DFT results

r2SCAN+rVV10 on rev-vdW-DF2 geometries gives an ordered monolayer of the carboxylic acid C5H10O2 (R-COOH → RCOO* + H*, R = butyl, H* on a surface anion) on bare α-Al2O3(0001) slab (3.41 molecules per nm², 2 per cell) (remark: this kind of calculation missed its lab check; such changes were mostly too negative) a work function shift ΔΦ on coating (vacuum-level step, excluding band bending) of -0.67 eV.